First-principles data

Zn5STe4 in Imm2
functional: HSE06 hybrid DFT
theoretical E_g (direct): 1.948 eV